Computed values

[r²SCAN] Sc3S4 (C2/m), dilute Cu solute (remark: it replaces Sc): heat of solution at saturation = 1.00 eV, change of volume = 3.5 Å³ per solute atom